{"formula": "gas-phase dissociative electron attachment e⁻ + AlMe(CF3) → Al(CF3)⁻ + CH3", "xc": "ωB97M-V//ωB97X-D3(BJ)", "remark": "not checked against measurements", "thermochemical threshold at 0 K [eV]": 1.20}
{"formula": "4H-SiC", "case": "silicon-on-carbon antisite defect (SiC), minimum-energy configuration at every charge state", "xc": "r2SCAN", "remark": "not checked against measurements", "relaxation volume of the defect with charge +1, electron chemical potential at the VBM [Å^3]": 15.0, "relaxation volume for q = +1, EF at the CBM [Å^3]": 15.4, "dE_f/dε_∥ ((001) biaxial strain, tension positive, charge state +1, EF = E_VBM) [meV/%]": -379, "dE_f/dε for uniaxial stress ∥ [100] (ε > 0 in tension, q = +1, EF = E_VBM, min. over orientations) [meV/%]": -203, "strain coefficient of the formation energy (tension positive) for uniaxial loading along [100] with free lateral relaxation, most positive over orientations, charge +1, Fermi level at EV [meV/%]": -126}
{"formula": "NH2/NH-terminated amorphous Si3N4 (4.3 NH2/nm², 4.3 NH/nm²)", "case": "reaction Mo(CO)6 → Mo(CO)5* + CO at a full inhibitor layer of benzotriazole (bound by benzotriazole + NH2* → C6H4N3* + NH3; 3.4 per nm²), less one molecule per cell,, cell footprint 1.16 nm², gas pressure set to 10 Pa", "xc": "transition-state theory on HSE06-D3(BJ)//r²SCAN+rVV10", "remark": "not checked against measurements; its edge-sharing tetrahedra may be unusually reactive; one patch of a glass that a learned potential made; the slab has a lower form; with estimated vibrations", "log10[k(250 °C)/s⁻¹] for the adsorbed precursor state reacting": -4.1}
{"formula": "gas-phase reaction SiH2Cl2 + NH3 → SiHCl2(NH2) + H2", "xc": "ωB97M-V//PBE0-D3(BJ)", "remark": "not checked against measurements; the barrier from the reactants' complex may be much higher", "one-step activation enthalpy at 298 K relative to the separated reactants [kJ/mol]": 144.6, "activation Gibbs energy ΔG‡ at 298 K and 1 bar for a single step, with separated reactants as the zero of energy [kJ/mol]": 187, "activation Gibbs energy ΔG‡ at 500 K and 1 bar for a single step, with separated reactants as the zero of energy [kJ/mol]": 216, "activation Gibbs energy ΔG‡ at 700 K and 1 bar for a single step, with separated reactants as the zero of energy [kJ/mol]": 245}
{"formula": "single Cl-for-Ti substitution 4.7 Å under the terminating Si plane of C54 TiSi2(111)", "case": "shortest axis a, longest axis c, chlorine relaxes out of the lattice site", "xc": "RPBE on rescaled rev-vdW-DF2 geometries", "remark": "the same calculation in rev-vdW-DF2 missed its lab check on pure metals; the clean surface is partly reconstructed", "substitution energy ΔE_sub (Cl source: HCl gas minus 0.5 H2, Ti sink: solid Ti) [eV]": 6.12}
{"formula": "(010)-oriented 180° domain boundary in polar orthorhombic HfO2, space group Pca2_1", "case": "tetragonal pattern unchanged, polar layers kept in register, +2% biaxial strain in the plane normal to the polar axis", "xc": "LDA on r²SCAN+rVV10 geometries", "remark": "not checked against measurements", "areal energy density of the domain wall [mJ/m²]": 325.7, "areal energy barrier for the whole domain wall to move by one step, oxygen not leaving its cation tetrahedron [mJ/m²]": 139.8}
{"formula": "bare Ru(0001)", "case": "ordered monolayer of the sulfonic acid C18H38O3S (R-SO3H → RSO3* + ½ H2, R = octadecyl), 4.54 molecules per nm², 2 per cell", "xc": "BEEF-vdW on rev-vdW-DF2 geometries", "remark": "this kind of calculation missed its lab check; such changes were mostly too negative", "work function shift ΔΦ on coating [eV]": -2.78}
{"formula": "vacancy-compensated Ba-doped Pca2₁ ZrO2, Ba on 9.38% of cation sites and vacancies on 4.69% of O sites", "case": "fully relaxed, single Zr29Ba3O61 SQS", "xc": "r²SCAN+rVV10", "remark": "the polar phase is strongly distorted", "ρ [g/cm³]": 5.957, "effective polar-mode frequency [1/cm]": 270}
{"formula": "fcc Al", "case": "vanadium–vacancy pair moving on the aluminum sublattice, path: the lowest for long-range travel", "xc": "PBEsol", "diffusion energy barrier [eV]": 1.89}
{"formula": "O interstitial defect in a low-density amorphous InGaZnO4 network (4.75 g cm⁻³)", "case": "site forming a peroxide in charge state 0, one O bonded to Ga (1.91 Å) and Zn (2.03 Å), the other to Ga (1.89 Å) and Zn (2.20 Å), Fermi level at the CBM, relative to ½O2", "xc": "HISS", "remark": "a learned potential made the glass; not checked against measurements, and a related check on crystals missed; a single hole may be bound too weakly; one site in one model; a lower form of another sort isn't counted", "E_form, charge state -1 [eV]": 0.22}
{"formula": "gaseous CBr2I⁻", "case": "anion of: dibromoiodomethyl radical", "xc": "ωB97M-V//ωB97X-D3(BJ)", "ground-state 2S + 1 value": 1}
{"formula": "aqueous [Mn(HO2)2(H2O2)(OH)(H2O)2]", "case": "octahedral, quintet, ligand bound by 2 O and 1 OH, protonated at O ×3 and coordinated O; ligand, in any protonation state: peroxide", "xc": "B3LYP-D4/C-PCM with no outer waters", "shortest Mn–O bond distance to the ligand [Å]": 1.895, "longest bond length from Mn to the ligand's O [Å]": 1.917, "bond length from Mn to the ligand's OH [Å]": 2.516, "Mn–OOH distance [Å]": 1.895, "shortest manganese–water bond length [Å]": 2.040, "largest Mn–Ow bond distance [Å]": 2.258}